First-principles data

With GW (G0W0@r²SCAN), we obtain for Fe2P2O7 [P-1] a computed band gap of 4.20 eV.
With HSE, we obtain for C10H5F5Fe [No. 11] a computed band gap of 4.90 eV.
With HSE, we obtain for TaMnFeSi [F-43m] a computed band gap of 1.28 eV.
Calculations on Pd2PtSe4 [No. 74] with HSE yield a computed band gap of 0.00 eV.
Calculations on TlCuMnTe2 [No. 119] with HSE yield a computed band gap of 1.07 eV.
With HSE, we obtain for Rb2MgPu3O12 [No. 166] a computed band gap of 2.67 eV.
Calculations on La2ZnIn [Fm-3m] with r²SCAN yield a computed band gap of 0.00 eV.
With r²SCAN, we obtain for CsClO2 [No. 63] a computed band gap of 2.85 eV.